* C$_3$HfTaV (I4mm): r2SCAN+rVV10 formation enthalpy -0.7 eV atom⁻¹
* In$_2$IrRh (Fm-3m): DFT-HSE06 (remark: doubtful: it includes the strain energy of another functional's geometry) formation enthalpy -0.4 eV atom⁻¹
* Mg$_2$OS$_4$Zn$_3$ (C2): DFT-r2SCAN formation enthalpy -1.4 eV atom⁻¹
* Fe$_5$Ni$_2$Pd$_2$Pt (P4mm): DFT-PBEsol formation enthalpy 0.0 eV atom⁻¹
* Lu$_2$Po$_6$Rb$_3$Sc (C2/m): DFT-HSE06 formation enthalpy -1.3 eV atom⁻¹
* ordered AlP$_{0.4}$As$_{0.2}$Sb$_{0.4}$ (R3m): DFT-PBEsol formation enthalpy -0.3 eV atom⁻¹
* ordered Mg$_4$Ta$_{0.5}$Nb$_{1.5}$O$_9$ (P3): DFT-HSE06 formation enthalpy -2.9 eV atom⁻¹
* PdSnSe4 (P2/m), sheet, 1 layer: rVV10 formation enthalpy -0.2 eV atom⁻¹
* Pt$_5$Sn (Cmmm): DFT-PBEsol formation enthalpy -0.2 eV atom⁻¹
* AsAuCs$_2$ (Cmcm): r2SCAN+D3(BJ) (remark: doubtful: it includes the strain energy of another functional's geometry) formation enthalpy -0.6 eV atom⁻¹
* CoFe$_5$PdPt$_3$ (Pmm2): PET-OMat-S (machine-learned potential) formation enthalpy -0.1 eV atom⁻¹
* AlHfRh (Pnma): DFT-PBEsol formation enthalpy -0.8 eV atom⁻¹
* RbKCaH4 (#107): DFT-PBEsol formation enthalpy -0.3 eV atom⁻¹
* HfIrRhSn (I-4m2): vdW-DF3-opt1 formation enthalpy -0.7 eV atom⁻¹
* C$_{16}$CaLa$_3$Y$_4$ (I4mm): DFT-r2SCAN formation enthalpy -0.4 eV atom⁻¹
* CoGe$_2$Ti (P4/nmm): DFT-r2SCAN formation enthalpy -0.4 eV atom⁻¹